Simulation summary

| Formula | Symmetry | Theory | Tuned short-range exact-exchange mixing parameter [%] | Second central moment of the Wannier function used in the tuning procedure [Å²] |
|---|---|---|---|---|
| Be₃CdTe₄ | I-42m | an optimally tuned hybrid (PBE-based) | 34.9 | 3.43 |
| Ge₄Lu₇O₂₀Tl | P1 | an optimally tuned hybrid (PBE-based) | 24.8 | 2.32 |
| LuO₂Rb | R-3m | an optimally tuned hybrid (PBE-based) | 27.2 | 1.30 |
| AlCdNaP₂ | P2/m | an optimally tuned hybrid (PBE-based) | 22.1 | 3.68 |